Simulation summary

| crystal | symmetry | case | theory | remark | E$_{surf}$ [J m-2] |
|---|---|---|---|---|---|
| tetragonal Fe$_3$RhCo$_2$ (110) | P4/mmm | 4.0 Å thin film | DFT (r2SCAN) | doubtful: it includes the strain energy of another functional's geometry | 2.37 |